DFT results

## Zn2MgSi2O7 (P-421m)
GGA-PBEsol results
formation energy per atom: -2.21 eV/atom

## As4Al2NSb5 (Pm), on the lattice of In4Al2NSb5
r²SCAN results
DOS within ~0.4 eV of EF: 0.350 states/eV per atom

## Hf-Cr-Ir compound Hf2CrIr (P4/mmm)
OFR2 results
net magnetic moment μ: 0.23 μB/atom

## MoWC2 (P-6m2)
RPA@r2SCAN results
formation energy per atom: -0.20 eV/atom

## tantalum phosphide (Ta2P) (Pnma)
r²SCAN results
DOS within ~0.4 eV of EF: 0.519 states/eV per atom

## Mn2Ti2CSi2 (I4/mmm)
PET-OMat-S (machine-learned potential) results
K0: 165 GPa

## barium lead hafnium oxide (Ba2Pb4HfO8) (I4/mmm), at 9 GPa
r²SCAN results
volume per atom: 17.4 A^3/atom

## Cu2GeSe3 (Cmc21)
TASK results
conduction-band effective mass: 0.09 m₀

## rubidium manganese bromide (Rb2MnBr4) (I4/mmm)
DFT-LDA results
remark: not the ground state
largest on-site spin moment: 4.285 μ_B

## LiNi2IO6 (R3)
GGA-PBEsol results
net magnetic moment μ: 0.00 μB/atom

## MgB2S4 (I4/m)
GGA-PBEsol results
K0: 41 GPa

## copper chromium sulfide (CuCr2S4) (C2/m)
SCAN results
remark: not the ground state; doubtful: it includes the strain energy of another functional's geometry
energy per atom referenced to the I41/amd structure: 304.8 meV/atom